| crystal | system | theory | remark | result |
|---|---|---|---|---|
| Ru(0001) with a (2×2) overlayer of 0.25 ML O in hcp hollow sites | reaction Ru(tmm)(CO)3 → Ru(tmm)(CO)2* + CO* (Ru(tmm)(CO)3 = tricarbonyl(trimethylenemethane)ruthenium) at a full inhibitor layer of (dimethylamino)trimethylsilane (bound by SiMe3(NMe2) → SiC3H9* + C2H6N*; 1.1 per nm²), 1.76 nm² periodic slab model | r²SCAN+rVV10 | not checked against measurements; a higher saddle may lie on the way; from a constrained structure, not a true saddle; the inhibitors move aside, over an unknown barrier | transition-state energy relative to the separated reactants -1.74 eV; energy barrier with respect to the adsorbed state 0.47 eV; change in transition-state energy on inhibition, inhibited minus uninhibited, most favourable site on each surface 1.08 eV |
| amorphous HfO2 with 6.7 OH/nm² | reaction Hf(NEtMe)4 → HfC12H32N4(H)* (in which the surface's O-H bond parts, with what it took from the surface in brackets; Hf(NEtMe)4 = tetrakis(ethylmethylamido)hafnium) at a full inhibitor layer of butylphosphonic acid (bound by BuPO3H2 + OH* → PC4H10O3* + H2O; 3.3 per nm²), less one molecule per cell,, 1.19 nm² supercell, gas pressure 10 Pa | transition-state theory on ωB97M-V//r²SCAN+rVV10 | not checked against measurements; from a constrained structure, not a true saddle; one patch of a glass that a learned potential made; with estimated vibrations | log10 k_r (reverse reaction, k_r in s⁻¹) at 250 °C 5.9 |
| clean W(110) surface | reaction HfCl4 → HfCl3* + Cl* at a full inhibitor layer of (tert-butyl)(dimethylamino)dimethylsilane (bound by SiMe2(tBu)(NMe2) → SiC8H20N* + ½ H2; 2.0 per nm²), 1.48 nm² supercell, gas pressure 10 Pa | transition-state theory on r²SCAN+rVV10 | not checked against measurements; from a constrained structure, not a true saddle; the inhibitors move aside, over an unknown barrier; the top may be a constrained point on the way into the layer; with estimated vibrations | base-10 logarithm of the per-site net rate in s⁻¹ at 150 °C, assuming no competing reactions -14.6; base-10 logarithm of the per-site net rate in s⁻¹ at 250 °C, assuming no competing reactions -11.9; base-10 logarithm of the per-site net rate in s⁻¹ at 350 °C, assuming no competing reactions -10.1 |
| bare TiN(100) surface | reaction [C6H6N]* + ZrCp(NMe2)3 → NMe2* + [C6H6N]Zr(C5H5)(NMe2)2* (ZrCp(NMe2)3 = (cyclopentadienyl)tris(dimethylamido)zirconium) at a full inhibitor layer of aniline (bound by aniline → C6H6N* + ½ H2; 4.5 per nm²), less one molecule per cell,, 1.78 nm² periodic slab model | rev-vdW-DF2//r²SCAN+rVV10 | not checked against measurements | transition-state energy relative to the separated reactants 1.67 eV; energy barrier with respect to the adsorbed state 2.37 eV |
| hydroxylated hexagonal La2O3(0001) (10.0 OH/nm²) | reaction HfCl4 → HfCl3* + Cl* at a full inhibitor layer of butanethiol (bound by BuSH + OH* → C4H9S* + H2O; 5.8 per nm²), 1.20 nm² periodic slab model | optB88-vdW//r²SCAN+rVV10 | not checked against measurements; an unconfirmed saddle; the inhibitors move aside, over an unknown barrier; the slab has a lower form; the surface has many forms, and lower ones may exist | transition-state energy relative to the separated reactants 1.98 eV; energy barrier with respect to the adsorbed state 2.46 eV; change in transition-state energy on inhibition, inhibited minus uninhibited, most favourable site on each surface 4.89 eV |
| amorphous SiO2 with 4.1 OH/nm² | reaction [C6H5O]* + MoO2Cl2 → Cl* + [C6H5O]MoO2Cl at a full inhibitor layer of phenol (bound by phenol + OH* → C6H5O* + H2O; 4.1 per nm²), less one molecule per cell,, 1.45 nm² supercell, gas pressure 10 Pa | transition-state theory on ωB97M-V//r²SCAN+rVV10 | not checked against measurements; one patch of a glass that a learned potential made; the slab has a lower form; with estimated vibrations | log k (base 10, k in s⁻¹) for the surface reaction from the adsorbed state at 400 °C -1.5 |
| bare Cu(111) | reaction HfCl4 → HfCl3* + Cl* at a full inhibitor layer of phenylphosphonic acid (bound by PhPO3H2 → PC6H6O3* + ½ H2; 4.7 per nm²), less one molecule per cell,, 1.48 nm² cell | optB88-vdW//r²SCAN+rVV10 | not checked against measurements; the inhibitors move aside, over an unknown barrier; the top may be a constrained point on the way into the layer | transition-state energy relative to the separated reactants -0.34 eV; change in transition-state energy on inhibition, inhibited minus uninhibited, most favourable site on each surface 0.36 eV |
| clean Mo(110) surface | reaction C4H10N* → C4H9* + HN* at a full inhibitor layer of butylamine (bound by BuNH2 → C4H10N* + ½ H2; 5.9 per nm²), 1.54 nm² periodic slab model | rev-vdW-DF2//r²SCAN+rVV10 | r2SCAN+rVV10 missed its lab check on layers' densities and losses; the products may lie far above their lowest places | E_rxn, adsorbed final state -0.39 eV |
| hydroxylated monoclinic ZrO2 (-111) surface with a bridging OH density of 4.5 nm⁻² | reaction Ru(cymene)(chd) → Ru(cymene)* + chd (Ru(cymene)(chd) = (1,3-cyclohexadiene)(p-cymene)ruthenium), 1.33 nm² supercell, gas pressure 10 Pa | transition-state theory on HSE06-D3(BJ)//r²SCAN+rVV10 | r2SCAN+rVV10 missed its lab check on sticking probabilities; a higher saddle may lie on the way; a lower path may exist; an approximate top, which may be no true saddle; crowded by its periodic images; other bonds change too | base-10 logarithm of the per-site net rate in s⁻¹ at 150 °C, assuming no competing reactions -14.6; base-10 logarithm of the per-site net rate in s⁻¹ at 250 °C, assuming no competing reactions -10.6; base-10 logarithm of the per-site net rate in s⁻¹ at 350 °C, assuming no competing reactions -9.0; base-10 logarithm of the per-site net rate in s⁻¹ at 450 °C, assuming no competing reactions -7.8 |
| clean Pt(111) surface | reaction C6H17N2Si* → CH2* + C5H15N2Si* at a full inhibitor layer of bis(dimethylamino)dimethylsilane (bound by SiMe2(NMe2)2 → SiC6H17N2* + ½ H2; 1.2 per nm²), 1.67 nm² periodic slab model | rev-vdW-DF2//r²SCAN+rVV10 | r2SCAN+rVV10 missed its lab check on layers' densities and losses | barrier height 1.19 eV |
| Si(100)-2×1 fully covered by H–Si–Si–OH dimers with the same orientation along the row | reaction Si-H* + Ru(tmm)(CO)3 → Si-Ru(CO)3(tmm·H)* (Ru(tmm)(CO)3 = tricarbonyl(trimethylenemethane)ruthenium) at a full inhibitor layer of (dimethylamino)trimethylsilane (bound by SiMe3(NMe2) + H* → SiC3H9* + C2H7N; 3.4 per nm²), less one molecule per cell,, 1.18 nm² supercell, gas pressure 10 Pa | transition-state theory on optB88-vdW//r²SCAN+rVV10 | not checked against measurements; its electronic state is in doubt; with estimated vibrations | log k (base 10, k in s⁻¹) for the surface reaction from the adsorbed state at 250 °C -15.2 |
| amorphous Si3N4 with 4.3 NH2 and 4.3 NH per nm² | bis(ethylcyclopentadienyl)ruthenium adsorbed on a full inhibitor layer of phenol (bound by phenol → C6H5O* + H*; 1.7 per nm²), 1.16 nm² cell | r²SCAN+rVV10 | one patch of a glass that a learned potential made; the slab has a lower form | smallest adsorbate–substrate H–H separation 2.01 Å; precursor Ru height above the top non-hydrogen atom of the undisturbed layer -1.1 Å; Bader charge of the adsorbate -0.01 e |
| clean Rh(111) surface | reaction Ru(EtCp)2 → Ru(EtCp)* + EtCp* (Ru(EtCp)2 = bis(ethylcyclopentadienyl)ruthenium) at a full inhibitor layer of (dimethylamino)trimethylsilane (bound by SiMe3(NMe2) → SiC5H14N* + ½ H2; 2.0 per nm²), less one molecule per cell,, 0.99 nm² periodic slab model | r²SCAN+rVV10 | not checked against measurements; r2SCAN+rVV10's magnetism here may be an artefact | ΔE_r for forming the adsorbed products from the non-interacting reactants -1.86 eV |
| amorphous Al2O3 with 7.2 OH/nm² | reaction O-H* + MoCl5 → O-MoCl4* + HCl at a full inhibitor layer of octylphosphonic acid (bound by OctPO3H2 → OctPO3H2*; 4.5 per nm²), less one molecule per cell,, 1.11 nm² supercell, gas pressure 10 Pa | transition-state theory on rev-vdW-DF2//r²SCAN+rVV10 | not checked against measurements; a product has no bond to the surface, and might desorb; a surface atom is drawn up, over an unknown barrier; from a constrained structure, not a true saddle; one patch of a glass that a learned potential made; the reference layer relaxed to a lower form; the slab has a lower form; the true top may be higher; with estimated vibrations | base-10 logarithm of the per-site net rate in s⁻¹ at 250 °C, assuming no competing reactions -8.0; base-10 logarithm of the per-site net rate in s⁻¹ at 400 °C, assuming no competing reactions -6.8; base-10 logarithm of the per-site net rate in s⁻¹ at 550 °C, assuming no competing reactions -5.9 |